First-principles data

At the CCSD(T) with measured sublimation enthalpies level, the reaction RuH2(PF3)4(g) + 2 O2(g) → Ru(s) + 4 POF3(g) + H2(g) shows a heat of reaction at 298 K (ΔH) of -10.23 eV.

According to ωB97M(2) with measured sublimation enthalpies, the reaction Co(acac)3(g) + 15/2 H2(g) → Co(s) + 6 CO(g) + 9 CH4(g) (acac: acetylacetonate) (remark: the same calculation in ωB97M-V missed its lab check) has a heat of reaction at 298 K (ΔH) of -1.44 eV.

At the CCSD(T) with measured sublimation enthalpies level, the reaction MoF5(g) + 5/6 B2H6(g) → Mo(s) + 5/3 BF3(g) + 5/2 H2(g) shows a heat of reaction at 298 K (ΔH) of -6.74 eV.

According to CCSD(T) with measured sublimation enthalpies, the reaction Rh(C2H4)2Cp(g) + 25/2 N2O(g) → Rh(s) + 2 C2H4(g) + 5 CO2(g) + 25/2 N2(g) + 5/2 H2O(g) has a heat of reaction at 298 K (ΔH) of -38.98 eV.

At the ωB97M(2) with measured sublimation enthalpies and rev-vdW-DF2's formation energy of the solid level, the reaction Co(iPr-dad)2(g) + 4 SiH3Cl(g) → CoSi2(s) + 8/3 CH3CCH(g) + 2 SiCl2(g) + 2 CH3CN(g) + C2H4(g) + 2 HCN(g) + 32/3 H2(g) (iPr-dad: 1,4-diisopropyl-1,4-diazabutadiene) (remark: the same calculation in ωB97M-V missed its lab check) shows a heat of reaction at 298 K (ΔH) of 11.52 eV.

According to CCSD(T) with measured sublimation enthalpies, the reaction Ir(MeCp)(chd)(g) + 3/16 chd(g) → Ir(s) + cyclo[C(CH2)CHCHCHCH](g) + C6H6(g) + 9/8 CH4(g) (chd: 1,3-cyclohexadiene) has a heat of reaction at 298 K (ΔH) of -0.03 eV.

At the CCSD(T) with measured sublimation enthalpies and rev-vdW-DF2's formation energy of the solid level, the deposition of RhAl(s) from Rh(CH₂CHCH₂)₃(g) and 3 AlH(CH₃)₂(g), releasing 2 Al(CH₃)₃(g) and 3 CH₃CHCH₂(g) shows a heat of reaction at 298 K (ΔH) of -5.40 eV.

According to ωB97M(2) with measured sublimation enthalpies and rev-vdW-DF2's formation energy of the solid, the reaction TaCp(CO)4(g) + 2 SiCl4(g) + 13/2 H2(g) → TaSi2(s) + 5/2 C2H4(g) + 4 CO(g) + 8 HCl(g) (remark: the same calculation in ωB97M-V missed its lab check) has a heat of reaction at 298 K (ΔH) of 7.45 eV.